Q: What does LAK on r²SCAN geometries give for a metal with a share of the trapped electrons at interstitial H (charge -1; with two electrons trapped on metals) in am-InGaZnO₄ (remark: such values missed their lab check, which had only other elements; a learned potential made the glass; some sites may ionize in a larger cell; some sites aren't minima in HSE06; most sites include a lasting rearrangement of the glass; most sites are probably less stable than at charge +1)?
A: The absolute value of C_Q(¹¹⁵In), averaged over 68 In-occupied sites is 277 MHz, the min. absolute ¹¹⁵In QCC (C_Q, 68 In sites) is 126 MHz, the maximum magnitude of the ¹¹⁵In quadrupolar coupling constant C_Q over 68 In sites is 488 MHz, the 1σ variation over 68 In sites in the unsigned ¹¹⁵In NMR quadrupolar coupling C_Q is 85 MHz and the ¹¹⁵In C_Q magnitude (mean of the 19 sites with 3 O neighbors) is 316 MHz.

Q: What does LAK on r²SCAN geometries give for a metal with a share of the trapped electrons at an O vacancy holding one H (charge -1; with two electrons trapped on metals) in a-In-Ga-O (cation ratio In:Ga = 3:1) (remark: such values missed their lab check, which had only other elements; a learned potential made the glass; most sites may ionize in a larger cell; some sites aren't minima in HSE06; some sites include a lasting rearrangement of the glass; most sites are probably less stable than at charge +1)?
A: The ¹¹⁵In C_Q magnitude (mean of the 6 sites with 5 O neighbors) is 151 MHz.

Task: estimate the DFT (r2SCAN) result for a metal with a share of the trapped electrons at interstitial H (charge -1; with two electrons trapped on metals) in non-crystalline In–Ga–Zn oxide with [In]:[Ga]:[Zn] = 3:2:1 (remark: such values missed their lab check, which had only other elements; a learned potential made the glass; most sites may ionize in a larger cell; some sites include a lasting rearrangement of the glass; most sites are probably less stable than at charge +1).
Answer: absolute value of C_Q(¹¹⁵In), averaged over 45 In-occupied sites 251 MHz, min. absolute ¹¹⁵In QCC (C_Q, 45 In sites) 95 MHz, maximum magnitude of the ¹¹⁵In quadrupolar coupling constant C_Q over 45 In sites 455 MHz, 1σ variation over 45 In sites in the unsigned ¹¹⁵In NMR quadrupolar coupling C_Q 84 MHz, ¹¹⁵In C_Q magnitude (mean of the 10 sites with 3 O neighbors) 284 MHz and ¹¹⁵In C_Q magnitude (mean of the 22 sites with 4 O neighbors) 263 MHz

Task: estimate the DFT (r2SCAN) result for the nearest metal to an H on metal at interstitial H (charge -1) in a-In-Zn-O (cation ratio In:Zn = 5:1) (remark: such values missed their lab check, which had only other elements; a learned potential made the glass; some sites aren't minima in HSE06; some sites include a lasting rearrangement of the glass; most sites probably have a lower form).
Answer: absolute value of C_Q(¹¹⁵In), averaged over 25 In-occupied sites 234 MHz, min. absolute ¹¹⁵In QCC (C_Q, 25 In sites) 80 MHz, maximum magnitude of the ¹¹⁵In quadrupolar coupling constant C_Q over 25 In sites 474 MHz, 1σ variation over 25 In sites in the unsigned ¹¹⁵In NMR quadrupolar coupling C_Q 90 MHz, average of abs(C_Q) for indium-115 over the 6 sites where it is bound to 4 O and 1 H 223 MHz and average of abs(C_Q) for indium-115 over the 18 sites where it is bound to 5 O and 1 H 224 MHz

Q: What does DFT (r2SCAN) give for the metal atom (of those within 4 Å) whose 1s level changes most at interstitial H (charge +1) in non-crystalline In–Ga–Zn oxide with [In]:[Ga]:[Zn] = 1:3:2 (remark: such values missed their lab check, which had only other elements; a learned potential made the glass; some sites include a lasting rearrangement of the glass)?
A: The absolute value of C_Q(¹¹⁵In), averaged over 5 In-occupied sites is 220 MHz, the min. absolute ¹¹⁵In QCC (C_Q, 5 In sites) is 112 MHz, the maximum magnitude of the ¹¹⁵In quadrupolar coupling constant C_Q over 5 In sites is 291 MHz and the 1σ variation over 5 In sites in the unsigned ¹¹⁵In NMR quadrupolar coupling C_Q is 77 MHz.

Q: What does DFT (r2SCAN) give for the metal atom (of those within 4 Å) whose 1s level changes most at interstitial H (charge +1) in non-crystalline In–Ga–Zn oxide with [In]:[Ga]:[Zn] = 3:1:2 (remark: such values missed their lab check, which had only other elements; a learned potential made the glass; some sites aren't minima in HSE06; some sites include a lasting rearrangement of the glass)?
A: The absolute value of C_Q(¹¹⁵In), averaged over 11 In-occupied sites is 234 MHz, the min. absolute ¹¹⁵In QCC (C_Q, 11 In sites) is 120 MHz, the maximum magnitude of the ¹¹⁵In quadrupolar coupling constant C_Q over 11 In sites is 326 MHz, the 1σ variation over 11 In sites in the unsigned ¹¹⁵In NMR quadrupolar coupling C_Q is 72 MHz and the ¹¹⁵In C_Q magnitude (mean of the 5 sites with 5 O neighbors) is 251 MHz.

Task: estimate the DFT (r2SCAN) result for a metal with a share of the trapped electrons at an O vacancy (charge 0) in a-In-Zn-O (cation ratio In:Zn = 1:2) (remark: such values missed their lab check, which had only other elements; a learned potential made the glass; some sites may ionize in a larger cell; some sites aren't minima in HSE06; some sites include a lasting rearrangement of the glass).
Answer: ¹¹⁵In C_Q magnitude (mean of the 5 sites with 5 O neighbors) 144 MHz

Q: What does DFT (r2SCAN) give for a metal with a share of the trapped electrons at an O vacancy (charge 0) in non-crystalline In–Ga–Zn oxide with [In]:[Ga]:[Zn] = 3:1:1 (remark: such values missed their lab check, which had only other elements; a learned potential made the glass; some sites may ionize in a larger cell; some sites aren't minima in HSE06; some sites include a lasting rearrangement of the glass)?
A: The ¹¹⁵In C_Q magnitude (mean of the 8 sites with 5 O neighbors) is 153 MHz.

Task: estimate the HSE06 on r²SCAN geometries result for a metal with a share of the trapped electrons at an O vacancy holding one H (charge -1; with two electrons trapped on metals) in non-crystalline In–Ga–Zn oxide with [In]:[Ga]:[Zn] = 2:1:1 (remark: such values missed their lab check, which had only other elements; a learned potential made the glass; most sites may ionize in a larger cell; some sites aren't minima in HSE06; some sites include a lasting rearrangement of the glass; most sites are probably less stable than at charge +1).
Answer: absolute value of C_Q(¹¹⁵In), averaged over 33 In-occupied sites 279 MHz, min. absolute ¹¹⁵In QCC (C_Q, 33 In sites) 170 MHz, maximum magnitude of the ¹¹⁵In quadrupolar coupling constant C_Q over 33 In sites 393 MHz, 1σ variation over 33 In sites in the unsigned ¹¹⁵In NMR quadrupolar coupling C_Q 65 MHz, ¹¹⁵In C_Q magnitude (mean of the 8 sites with 3 O neighbors) 267 MHz and ¹¹⁵In C_Q magnitude (mean of the 14 sites with 4 O neighbors) 295 MHz

Task: estimate the LAK on r²SCAN geometries result for a metal with a share of the trapped electrons at interstitial H (charge -1; with two electrons trapped on metals) in non-crystalline In–Ga–Zn oxide with [In]:[Ga]:[Zn] = 5:1:6 (remark: such values missed their lab check, which had only other elements; a learned potential made the glass; most sites may ionize in a larger cell; some sites aren't minima in HSE06; most sites include a lasting rearrangement of the glass; most sites are probably less stable than at charge +1).
Answer: absolute value of C_Q(¹¹⁵In), averaged over 34 In-occupied sites 301 MHz, min. absolute ¹¹⁵In QCC (C_Q, 34 In sites) 85 MHz, maximum magnitude of the ¹¹⁵In quadrupolar coupling constant C_Q over 34 In sites 539 MHz, 1σ variation over 34 In sites in the unsigned ¹¹⁵In NMR quadrupolar coupling C_Q 88 MHz, ¹¹⁵In C_Q magnitude (mean of the 13 sites with 3 O neighbors) 311 MHz and ¹¹⁵In C_Q magnitude (mean of the 15 sites with 4 O neighbors) 299 MHz